1. CH3CHOH* on Ru(0001) at an acac precoverage of 2.5 nm⁻², 1.59 nm² cell, acac: acetylacetonate: rev-vdW-DF2 sum of net atomic Bader charges over the adsorbate -0.24 e, adsorbate-induced work function change -0.24 eV, highest harmonic wavenumber of the adsorbate 3018 cm-1
2. RhCp(CO)2 adsorbed on Rh(211) precovered with 7.3 CO per nm², 1.78 nm² of surface per periodic cell: rev-vdW-DF2 sum of net atomic Bader charges over the adsorbate -0.18 e, adsorbate-induced work function change -0.54 eV, highest harmonic wavenumber of the adsorbate 3127 cm-1
3. SiCl4/Mo3Si(110) (Si termination, CO precoverage 3.0 nm⁻²), 1.35 nm² of surface per periodic cell: rev-vdW-DF2 sum of net atomic Bader charges over the adsorbate -0.03 e, adsorbate-induced work function change -0.36 eV, highest harmonic wavenumber of the adsorbate 598 cm-1
4. cyclo[C(CH2CH3)(O)CHCHCHCH] adsorbed on Ir(100): rev-vdW-DF2 sum of net atomic Bader charges over the adsorbate -0.52 e, ΔΦ_ads at an area of 1.19 nm² per adsorbate -1.09 eV, highest harmonic wavenumber of the adsorbate 3080 cm-1